Simulation summary

Calculations on Li4CuAg3S4 (space group I-42m) with HSE06 hybrid DFT yield a computed band gap of 1.38 eV.